First-principles data

PBE+D3(BJ) gives CuBiAsCl (R3m) a theoretical band gap of 0.64 eV.

GW (G0W0@PBE) gives cubic BaTiO3 (Pm-3m, cubic) (under +1.5% shear between [110] and [001]) a theoretical band gap of 2.99 eV. Experimentally, unstrained BaTiO3 (Pm-3m) has a band gap of 3.41 eV (thermal gap from high-temperature equilibrium conductivity (above 600 C), conductivity minimum vs PO2).

rev-vdW-DF2 predicts that Pt4Pd (R-3m) (+0.8% biaxial strain in the (0001) plane) has a theoretical band gap of 0.00 eV.

PW91 gives a nanosheet of HfMoTe4 a theoretical band gap of 0.00 eV.

HSE06@PBE gives monoclinic TaNbO5 (P21/m, monoclinic) (-3.6% uniaxial deformation along [010]) a theoretical band gap of 4.21 eV.

HSE06 predicts that tetragonal ordered PbZr0.5Ti0.5O3 (P4mm, tetragonal) (+1.2% (001) biaxial strain) has a theoretical band gap of 2.98 eV.

PBE predicts that cristobalite-type BAsO4 (I-4) has a theoretical band gap of 4.27 eV.

LDA gives high quartz (SiO2) a theoretical band gap of 5.44 eV. As measured, SiO2 (phase not stated) has a band gap of 9.0 eV (300 K).

PBE gives monoclinic HfO2 (-0.75% (001) biaxial strain) a theoretical band gap of 4.07 eV. Experimentally, unstrained HfO2 (monoclinic, P21/c) has a band gap of 6.0 eV (approximate).

GW (G0W0@PBE) gives monoclinic Y2GeSiO7 (Cm, monoclinic) (+3% uniaxial deformation along [001]) a theoretical band gap of 6.67 eV.

HSE03 gives BiGe2SbTe5 (P3m1) a theoretical band gap of 0.65 eV.

HSE06@PBE predicts that WO3 (P-421m) (+0.5% uniaxial strain along [110]) has a theoretical band gap of 2.94 eV. Experiment gives unstrained WO3 (P21/c) a band gap of 2.8 eV (approximate).

HSE06 gives orthorhombic ordered Hg0.2Zn0.8Se0.8Te0.2 (Imm2, orthorhombic) (-1.2% (001) biaxial strain) a theoretical band gap of 1.29 eV.

GLLB-SC predicts that a sheet of In2Te3 has a theoretical band gap of 1.28 eV.

r2SCAN gives γ-ZrH (P42/mmc, tetragonal) (pressurized to 3 GPa) a theoretical band gap of 0.00 eV.

WC predicts that orthorhombic Mn3AuZn2 (Cmmm, orthorhombic) has a theoretical band gap of 0.00 eV.

RPBE gives wurtzite BeO (P63mc) (+0.8% biaxial strain in the (10-10) plane) a theoretical band gap of 7.60 eV. Experimentally, unstrained BeO (P63mc) has a band gap of 10.59 eV (ground-state structure, not zinc-blende).

HSEsol predicts that rhombohedral ordered Hg0.5Zn0.5S (R3m, rhombohedral) (-2.4% (11-20) biaxial strain) has a theoretical band gap of 1.39 eV.

r2SCAN gives trigonal MnFeCo4Ni2 (P3m1, trigonal) (+1% (0001) biaxial strain) a theoretical band gap of 0.00 eV.

revPBE gives monoclinic CoNi2Cu (P2/m, monoclinic) a theoretical band gap of 0.00 eV.

PBEsol predicts that tetragonal ordered Sc0.5In0.5N (P4/mmm, tetragonal) has a theoretical band gap of 0.56 eV.

GW (G0W0@PBEsol) predicts that InAlPAs (Pmm2) (+2% uniaxial strain along [100]) has a theoretical band gap of 1.84 eV.

GW (G0W0@PBE) predicts that wurtzite MgO (P63mc, hexagonal) (+0.75% (0001) biaxial strain) has a theoretical band gap of 5.46 eV. Experimentally, unstrained MgO (rocksalt, Fm-3m) has a band gap of 7.5 eV (approximate value).

LAK predicts that trigonal Cs2AuMnCl6 (P-3m1, trigonal) has a theoretical band gap of 0.00 eV.